Calculated properties

GdPdAl [P-62m], (10-10) surface, 6.2 Å film by optPBE-vdW -> magnetization M 2.3 μB per atom
ordered MgS0.25Te0.75 [Pmm2], As replacing S (AsS), 1 in 4 by HSE (remark: doubtful: it includes the strain energy of another functional's geometry) -> substitution energy E_sub 2.8 eV